Simulation summary

1. tetragonal IrPd₈ (space group #139), (001) facet, 7.7 Å thick: DFT-r2SCAN work function φ 5.15 eV
2. rhombohedral CaYTeSe (space group #160), (11-20) facet, 8.4 Å thick: r2SCAN+rVV10 work function φ 2.81 eV
3. Sc₆SiSe₅, (010) thin film, thickness ≈ 12 Å, indexed as {110} in the underlying cubic cell: DFT-HSE06 work function φ 2.87 eV
4. La2Rh2Bi, (100) film, about 8 Å thick (on the ordered crystal's own axes): DFT-r2SCAN work function φ 2.82 eV
5. rhombohedral IrRh₂Ni₂Al₅ (space group #160), (11-20) facet, 8.3 Å thick: DFT-HSE06 work function φ 5.01 eV
6. orthorhombic ScHfAg (space group #62), (001) facet, 12.0 Å thick: rMS-RPBEl work function φ 3.60 eV
7. Zr₆S₃Se₈Cl, two-dimensional crystal, two dopants in close proximity: DFT-HSE06 (remark: doubtful) work function φ 5.04 eV
8. tetragonal SrAuZn₂Sn (space group #107), (100) facet, 4.4 Å thick: DFT-r2SCAN work function φ 3.26 eV
9. orthorhombic Zr₃CoGe₂ (space group #62), (100) facet, 10.6 Å thick: vdW-DF-cx work function φ 4.11 eV
10. tetragonal Ta₅Nb₄Pt (space group #123), (101) facet, 9.6 Å thick: DFT-HSE06 work function φ 3.52 eV
11. hexagonal TiPdIn (space group #194), (10-10) facet, 12.0 Å thick: DFT-HSE06 work function φ 4.78 eV
12. TiMo3 (space group Cmmm), (010) surface, 6.7 Å film: DFT-PBEsol work function φ 4.79 eV
13. monoclinic Ru₂Co₃ (space group #12), (100) facet, 10.9 Å thick: DFT-r2SCAN work function φ 4.71 eV
14. tetragonal ReCr₂O₆ (space group #136), (100) facet, 6.7 Å thick: DFT-PBEsol work function φ 5.31 eV
15. tetragonal TaNiAl₂ (space group #123), (110) facet, 8.0 Å thick: DFT-HSE06 work function φ 4.42 eV
16. RhSn (space group P63/mmc), (11-20) surface, 7.8 Å film: DFT-HSE06 work function φ 4.39 eV